Simulation summary

Q: What does r2SCAN on HSE06 geometries give for Ge on In's site next to Zn on In's site in bixbyite In2O3 in Ia-3 (charge +1, spin 1/2, on the In site with 6 O at a mean 2.18 Å and the In site with 6 O at a mean 2.19 Å, about C1 symmetry, nucleus: In with 6 O at 2.16 to 2.26 Å, 2.26 Å from the atom with the most spin) (remark: a lower, rearranged state exists; the isotropic part lacks core polarization)?
A: The Fermi contact hyperfine parameter a of ¹¹⁵In is -88.5 MHz and the ¹¹⁵In anisotropic HF coupling A_aniso (A∥ = A_iso + 2A_aniso) is -0.74 MHz.

Task: estimate the rev-vdW-DF2 result for N₂ adsorbate on Ru(0001) with a preadsorbed chd density of 1.9 nm⁻² (1.59 nm² cell, chd: 1,3-cyclohexadiene) (remark: this method missed its lab check on clean surfaces).
Answer: energy of adsorption (negative = exothermic) -0.79 eV

Q: What does HISS give for a Si dangling bond (backed by three N) after F addition, near the Si₃N₄/GaN(11̄00) interface (d_int = 5.0 Å (in a-Si₃N₄, from interface #2)) (remark: one site in one model; the site was built around H, so may be tight; a lower structure may be missing; not checked against measurements)?
A: The binding energy with respect to atomic F (positive = exothermic binding), q = 0 → 0 is 6.39 eV, the Eb vs. free F atom (EF = EV of GaN, positive when bound) is 2.51 eV, the Eb vs. free F atom (EF = Ev + Eg/2 in GaN, > 0 if bound) is 4.54 eV and the E_bind(F) (isolated-atom reference, exothermic positive, EF = E_CBM of GaN) is 6.16 eV.

Q: What does r2SCAN+rVV10 give for diamond(111), with one H on each top C atom, after adsorbing 9.1 O per nm² (simulation cell with a 0.88 nm² cross-section parallel to the surface)?
A: The mean net Bader charge of added O with 1 C and 1 H neighbors is -1.17 e, the average O–C bond distance of added O atoms bonded to 1 C and 1 H is 1.441 Å and the ⟨d_O–H⟩ for added O with 1 C and 1 H neighbors is 0.989 Å.

Q: What does rev-vdW-DF2 give for the CF₂C(O)O adsorbate on Ir(100)?
A: The net charge of the adsorbed species by Bader analysis is -0.82 e, the adsorption-induced work function shift Δφ for a surface area of 1.19 nm² per adsorbate is 0.12 eV and the highest harmonic vibrational frequency of the adsorbate is 1372 cm-1.

Q: What does harmonic transition-state theory on RPBE//rev-vdW-DF2 give for the reaction SiHOC(CH3)(CHC(CH3)(O))* → acac* + SiH* on Pt(111) (acac: acetylacetonate)?
A: The lg(k_fwd/s⁻¹) at 200 °C is 6.5, the lg(k_fwd/s⁻¹) at 300 °C is 7.8, the lg(k_fwd/s⁻¹) at 400 °C is 8.7 and the log10 kb (s⁻¹ per site, unit coverages) at 300 °C is 13.1.

Task: estimate the LAK on r2SCAN geometries result for an H atom (of a hydroxyl; nearest O at 0.967 and 2.19 Å; its O has Zn at 2.02 Å (which has 4 O), Zn at 2.11 Å (5 O), Ga at 2.23 Å (4 O)) at interstitial H (charge -1; as a hydroxyl; nearest metals Ga at 2.5 Å, Zn at 2.5 Å, Zn at 2.5 Å, Ga at 3.0 Å and Ga at 3.0 Å) in amorphous Ga-Zn-O with Ga:Zn = 2:1 (remark: such values missed their lab check, which had only other elements; a learned potential made the glass; metals trap two of the electrons; includes a lasting rearrangement of the glass).
Answer: ²H C_Q 0.299 MHz and EFG asymmetry parameter η 0.05

Q: What does r2SCAN+rVV10 give for the reaction OH* + phenol → OPh* + H2O (surface group's replacement) on hydroxylated rutile SnO2(110), with 4.7 terminal OH and 4.7 bridging OH per nm² (1.29 nm² cell) (remark: sensitive to the slab's thickness)?
A: The ZPE contribution to the surface reaction barrier Ea, referenced to the adsorbed reactant is -0.09 eV, the ZPE correction to the apparent activation barrier, measured from the separated reactants is -0.07 eV, the ΔZPE_ads before reaction is 0.02 eV and the zero-point energy correction to the reaction energy from the separated reactants to the separated products is -0.12 eV.